Simulation summary

Ag grain boundary diffusion along the Σ9 (221)[1-10] symmetric tilt boundary in fcc Rh by PBEsol (remark: the same calculation in r2SCAN missed its lab check) → migration energy of the Ag–vacancy pair on Rh sites along [1-10] 1.67 eV, migration energy of the Ag–vacancy pair on Rh sites along [11-4] 1.96 eV, Em^[1-10] (Ag interstitial/interstitialcy) 1.32 eV, Em^[11-4] (Ag interstitial/interstitialcy) 1.61 eV